{"compound": "bare Ru(0001)", "system": "surface Ru atom (bonded to H and 9 Ru, and to Si of the adsorbate; 0.1 Å above the adsorbate-free surface's top heavy atom; one of 2 alike) beside reacted SiH2Cl2 (split into Cl2Si (on Ru) and 2 × H (on Ru)), coverage 0.99 per nm²", "method": "r2SCAN+rVV10", "remark": "other products may be lower", "r(Ru-H) [Å]": 1.80, "shortest Ru–Ru bond length [Å]": 2.64, "maximum Ru–Ru bond length [Å]": 2.79, "surface–adsorbate Ru–Si bond length [Å]": 2.32}